According to DFT (PBEsol), a sheet of VHfS2Se2 (+2% uniaxial strain along a shortest lattice vector) has a transverse in-plane strain ε_trans of -0.389 %. At the DFT (PBE) level, an atomically thin sheet of PbSnCl4 (+2% uniaxial strain along the shortest lattice vector) shows a transverse in-plane strain ε_trans of -0.540 %. According to DFT (PBEsol), an atomically thin sheet of Hf2ZrTaSe8 (+0.5% in-plane uniaxial strain perpendicular to the shortest lattice vector) has a transverse in-plane strain ε_trans of -0.094 %. At the DFT (PBEsol) level, a sheet of Bi5SbSeTe8 (-0.75% uniaxial strain along a shortest lattice vector) shows a transverse in-plane strain ε_trans of 0.188 %. According to DFT (PBEsol), an atomically thin sheet of WSeTe (+0.5% uniaxial strain along the shortest lattice vector) has a transverse in-plane strain ε_trans of -0.086 %. At the DFT (PBEsol) level, an atomically thin sheet of Ta2PdSe6 (+0.8% in-plane uniaxial strain perpendicular to the shortest lattice vector) shows a transverse in-plane strain ε_trans of -0.103 %. At the DFT (r2SCAN) level, a sheet of SnPtS4 (+3% uniaxial strain along a shortest lattice vector) shows a transverse in-plane strain ε_trans of -0.612 %. At the DFT (PBEsol) level, an atomically thin sheet of ordered FeS0.5Te0.5 (+1.2% in-plane uniaxial strain perpendicular to the shortest lattice vector) (remark: doubtful) shows a transverse in-plane strain ε_trans of 0.107 %.